Within optB88-vdW on rev-vdW-DF2 geometries, an ordered monolayer of the carboxylic acid C13H26O2 (R-COOH → RCOO* + H*, R = dodecyl, H* on a surface anion) on clean (001) surface of monoclinic HfO$_2$ (remark: this kind of calculation missed its lab check; at one density or more, includes a rearrangement of the surface) is found to have a packing density with the lowest energy per molecule (out of 2.53 and 3.79) of 2.53 molecules/nm².
An ordered monolayer of the phosphonic acid C12H27O3P (R-PO(OH)2 → RPO3H* + ½ H2, R = dodecyl) on bare (0001)-oriented cobalt surface was studied in optB88-vdW on rev-vdW-DF2 geometries (remark: this kind of calculation missed its lab check), where its packing density with the lowest energy per molecule (out of 3.17, 3.81 and 4.76) equals 3.17 molecules/nm².
Within r2SCAN+rVV10 on rev-vdW-DF2 geometries, an ordered monolayer of the phosphonic acid C6H6F9O3P (R-PO(OH)2 → RPO3H* + ½ H2, R = 1H,1H,2H,2H-perfluorohexyl) on bare (110)-oriented molybdenum surface (remark: this kind of calculation missed its lab check) is found to have a packing density with the lowest energy per molecule (out of 2.38, 2.86 and 3.58) of 2.38 molecules/nm².
Within rev-vdW-DF2, an ordered monolayer of the phosphonic acid C4H11O3P (R-PO(OH)2 → RPO3H* + ½ H2, R = butyl) on bare (100)-oriented copper surface (remark: this kind of calculation missed its lab check; at one density or more, a proton has passed between the heads, so the equation gives their average form) is found to have a packing density with the lowest energy per molecule (out of 3.94, 4.51 and 5.26) of 4.51 molecules/nm².
An ordered monolayer of the phosphonic acid C4H11O3P (R-PO(OH)2 → RPO3H* + H*, R = butyl, H* on a surface anion) on clean ($\bar{1}$11) surface of monoclinic ZrO$_2$ was studied in BEEF-vdW on rev-vdW-DF2 geometries (remark: this kind of calculation missed its lab check; at one density or more, a proton has passed between the heads, so the equation gives their average form; at one density or more, protons moved, so the layer isn't quite the equation's product), where its packing density with the lowest energy per molecule (out of 2.25 and 4.51) equals 2.25 molecules/nm².
Within optB88-vdW on rev-vdW-DF2 geometries, an ordered monolayer of the amine C12H27N (R-NH2 → RNH2*, R = dodecyl) on clean (001) surface of monoclinic WO$_3$ (remark: this kind of calculation missed its lab check) is found to have a packing density with the lowest energy per molecule (out of 1.84 and 3.69) of 3.69 molecules/nm².
Within BEEF-vdW on rev-vdW-DF2 geometries, an ordered monolayer of the carboxylic acid C19H38O2 (R-COOH → RCOO* + H*, R = octadecyl, H* on a surface anion) on pristine (111) face of Cu$_2$O (remark: this kind of calculation missed its lab check; a non-stoichiometric surface may be more stable; at one density or more, not every molecule is bonded to the surface; at one density or more, protons moved, so the layer isn't quite the equation's product; at one density or more, includes a rearrangement of the surface) is found to have a packing density with the lowest energy per molecule (out of 3.23 and 4.84) of 3.23 molecules/nm².
An ordered monolayer of the carboxylic acid C13H23F3O2 (R-COOH → RCOO* + ½ H2, R = 12,12,12-trifluorododecyl) on bare Ru(0001) was studied in optB88-vdW on rev-vdW-DF2 geometries (remark: this kind of calculation missed its lab check), where its packing density with the lowest energy per molecule (out of 3.17, 3.97 and 4.54) equals 4.54 molecules/nm².
An ordered monolayer of the amine C18H39N (R-NH2 → RNH2*, R = octadecyl) on bare (110)-oriented tungsten surface was studied in BEEF-vdW on rev-vdW-DF2 geometries (remark: this kind of calculation missed its lab check), where its packing density with the lowest energy per molecule (out of 3.54, 4.04 and 4.72) equals 4.72 molecules/nm².
An ordered monolayer of the sulfonic acid C8H18O3S (R-SO3H → RSO3* + H*, R = octyl, H* on a surface anion) on clean α-Al$_2$O$_3$(0001) surface was studied in optB88-vdW on rev-vdW-DF2 geometries (remark: this kind of calculation missed its lab check), where its packing density with the lowest energy per molecule (out of 2.56, 3.41 and 5.11) equals 3.41 molecules/nm².
An ordered monolayer of the thiol C11H22S (R-SH → RS* + H*, R = undec-10-enyl, H* on a surface anion) on adsorbate-free anatase TiO$_2$(101) was studied in r2SCAN+rVV10 on rev-vdW-DF2 geometries (remark: this kind of calculation missed its lab check; at one density or more, protons moved, so the layer isn't quite the equation's product), where its packing density with the lowest energy per molecule (out of 2.58, 3.45 and 5.17) equals 2.58 molecules/nm².
An ordered monolayer of the phosphonic acid C12H27O3P (R-PO(OH)2 → RPO3* + H2, R = dodecyl) on bare (110)-oriented tantalum surface was studied in rev-vdW-DF2 (remark: this kind of calculation missed its lab check), where its packing density with the lowest energy per molecule (out of 3.72, 4.35 and 5.21) equals 3.72 molecules/nm².